Computed values

PBEsol+DMFT at 300 K predicts that Sr₂MnRuO₆ [I4/m] (double counting: following, bands: pbesol, kelvin: 300) (remark: sensitive to the assumed scattering) has a S²σ (paramagnetic, DMFT, T = 300 K) of 2.8 μW/(cm K²).